Simulation summary

r2SCAN+rVV10 + SOC predicts that an adatom of Ni on free-standing puckered monolayer SnS (remark: the same atoms are lower as another defect; such values missed their lab check) has a transition level above valence band (+1/0) of 0.50 eV, a transition level below conduction band (+1/0) of 1.29 eV and a transition level relative to the vacuum level (+1/0) of -4.47 eV.
DD-r2SCAN gives the Sc_Ga–P_N pair in GaN (gallium nitride) (net spin 1 μB at charge +1 and 0 μB at charge 0) (remark: the pair isn't bound at some charges) a transition level above valence band (+1/0) of 0.49 eV and a transition level below conduction band (+1/0) of 3.20 eV.